DFT results

| Formula | System | Theory | Remark | out-of-plane polar shift between the cation and anion sublattices at cation layer 7 [Å] | out-of-plane polar shift between the cation and anion sublattices at cation layer 8 [Å] |
|---|---|---|---|---|---|
| MFM capacitor of wurtzite-structure Al0.67Sc0.33N (0001) on Pt(111) and under Au(111), with the electrodes shorted | 8 cation planes thick, ordered alloy with zigzag chains of the rarer cation, fcc Pt and fcc Au strained to fit the film, abrupt single-domain model, polarized toward the top interface, planes counted from the interface that the polarization points away from | r2SCAN+rVV10 | not checked against measurements | 0.48 | 0.54 |